First-principles data

## NdMoO4Br in P-1, Nd-on-Mo antisite, most favourable growth environment for this defect, position 2i, (x, y, z) = (0.27, 0.59, 0.63)
r2SCAN with HSE06 band edges results
remark: further charges may be stable
formation energy with Fermi level in mid gap: 6.37 eV

## CrPSe3S in C2/m
r2SCAN+rVV10 results
layer net moment: 3 μB per formula unit
layer thickness between outermost nuclei: 3.97 Å
layer spacing in the crystal: 6.45 Å
shortest contact between layers: 3.69 Å

## SrP2 (strontium phosphide) in P2_1/c, H interstitial, at the defect's most favorable μ limit
r2SCAN with HSE06 band edges results
formation energy with Fermi level at valence band top (charge +1): 0.66 eV
formation energy with Fermi level at valence band top (charge 0): 1.83 eV
formation energy with Fermi level at valence band top (charge -1): 2.49 eV

## Mg2TeSe in Cm, Te-site N, 2a position with (x, y, z) = (0.67, 0, 0.53)
r2SCAN+rVV10 with HSE06 band edges results
remark: further charges may be stable
emission width at 300 K (electron capture at charge 0): 0.40 eV

## Cu3MgFe2O8 in R-3m
DFT-r2SCAN results
magnetisation: 0.41 T
spin polarisation at Fermi level: 100 %

## SrS3 (strontium trisulfide) in Aea2, Sr vacancy, at the defect's most favorable μ limit
r2SCAN+rVV10 with HSE06 band edges results
remark: further charges may be stable
formation energy with Fermi level in mid gap: 0.25 eV

## Mg4PdPt2Ag intermetallic in R-3m, (10-11) surface, top layer a half layer of Ag, then Mg
DFT-r2SCAN results
work function: 3.77 eV

## c-boron nitride, B-site Mg complexed with B-site C
DFT-r2SCAN results
lowest energy found relative to the nearest pair (charge 0, 3.61 Å apart): 0.20 eV

## YWN3 (yttrium tungsten nitride) in C2/c, N-on-W antisite
r2SCAN with HSE06 band edges results
zero phonon line (electron capture at charge 0): 2.15 eV
relaxation energy (electron capture at charge 0): 0.62 eV
mean phonon energy (electron capture at charge 0): 70 meV
lower bound on the Huang Rhys factor (electron capture at charge 0): 8.8
classical barrier to nonradiative capture (electron capture at charge 0): 0.95 eV
emission peak if radiative (electron capture at charge 0): 1.53 eV

## BaPr2Sc2O7 (barium praseodymium scandium oxide) in P4_2/mnm, Pr-site Zr
r2SCAN with HSE06 band edges results
remark: 4f levels left out
transition level above valence band (+1/0): 4.78 eV
transition level below conduction band (+1/0): 0.40 eV

## cubic yttrium oxide in Ia-3, O-site N
PBE0 results
metastable transition level above valence band (+4/+3): 1.73 eV
metastable transition level above valence band (+3/+2): 1.58 eV
metastable transition level above valence band (+2/+1): 2.45 eV
metastable transition level above valence band (+1/0): 1.86 eV

## Ba3SnTeS4 in Cmcm, Ba-site Nd, on the 4c site with fractional coordinates (0, 0.05, 0.25)
r2SCAN+rVV10 with HSE06 band edges results
zero phonon line (hole capture at charge -1): 1.55 eV
relaxation energy (hole capture at charge -1): 0.70 eV
mean phonon energy (hole capture at charge -1): 27 meV
lower bound on the Huang Rhys factor (hole capture at charge -1): 26.3
classical barrier to nonradiative capture (hole capture at charge -1): 0.26 eV
emission peak if radiative (hole capture at charge -1): 0.85 eV

## Mg4ZrN4 in P-1, Zr on Mg's site, site 2i at 0.24 0.55 0.93, in the growth that favours it most
r2SCAN with HSE06 band edges results
remark: further charges may be stable
formation energy with Fermi level at valence band top (charge +2): -3.17 eV
formation energy with Fermi level at valence band top (charge +1): -0.87 eV
formation energy with Fermi level at valence band top (charge 0): 1.51 eV

## BeSnAsP in I2_12_12_1, P vacancy
r2SCAN with HSE06 band edges results
unpaired electrons (charge +1): 0.00
unpaired electrons (charge 0): 1
unpaired electrons (charge -1): 0.00

## CaTiO3 (calcium titanate) in Cmcm, (110) surface, top layer 2 O, then O and Ca, from the bulk band edges
DFT-r2SCAN results
electron affinity: 3.90 eV

## Ca2As (calcium arsenide) in I4/mmm, (101) surface, top layer a half layer of Ca, then Ca and As
r2SCAN+rVV10 results
surface energy: 0.73 J/m2

## BaCo2(AsO4)2 in R-3
r2SCAN+U results
energy of formation: -1.86 eV/atom

## aluminium cyclohexaphosphate (aluminum metaphosphate), (010) surface, top layer O, then PO3, from the bulk band edges
DFT-r2SCAN results
electron affinity: 2.93 eV

## Ti6Pt7Al16 intermetallic in Fm-3m, (110) surface, top layer Ti2Al2, then 2 Al
DFT-r2SCAN results
work function: 4.43 eV

## BaTiO3 (barium titanate) in P6_3/mmc, (10-10) surface, top layer a half layer of Ba2O2, then 2 O, from the bulk band edges
DFT-HSE06 results
electron affinity: 1.73 eV
measured: BaTiO3 (phase not stated): electron affinity 3.82 eV (conduction band minimum relative to vacuum)

## c-zirconium(IV) nitride, interstitial N
r2SCAN with HSE06 band edges results
remark: further charges may be stable
transition level above valence band (+1/0): 0.58 eV
transition level below conduction band (+1/0): 0.98 eV
transition level above valence band (0/-1): 0.66 eV
transition level below conduction band (0/-1): 0.91 eV

## Na3Sn2ClF6 in R-3c, Sb on Sn's site, in the growth that favours it most
r2SCAN with HSE06 band edges results
formation energy with Fermi level at valence band top (charge +1): -1.27 eV
formation energy with Fermi level at valence band top (charge 0): 1.73 eV
formation energy with Fermi level at valence band top (charge -1): 5.03 eV

## InS (indium monosulfide) in R3m, H interstitial, at the defect's most favorable μ limit
r2SCAN+rVV10 with HSE06 band edges results
formation energy with Fermi level at valence band top (charge +1): 0.62 eV
formation energy with Fermi level at valence band top (charge 0): 2.20 eV
formation energy with Fermi level at valence band top (charge -1): 2.90 eV

## Pb2ZrTiO6 (PZT 50/50) in R3m, Pb-site Ta, 3a position with (x, y, z) = (0, 0, 0)
DFT-HSE06 results
remark: further charges may be stable
zero phonon line (hole capture at charge +2): 2.98 eV
relaxation energy (hole capture at charge +2): 0.97 eV
mean phonon energy (hole capture at charge +2): 75 meV
classical barrier to nonradiative capture (hole capture at charge +2): 1.05 eV
emission peak if radiative (hole capture at charge +2): 2.01 eV
emission width at 300 K (hole capture at charge +2): 0.67 eV